According to DFT (r2SCAN), Sc2Ge3N6 (P21/m) (without spin polarization) has a formation enthalpy of -0.83 eV per atom.
According to DFT (r2SCAN), SnSiO4 (Pbcn) has a formation enthalpy of -2.39 eV per atom.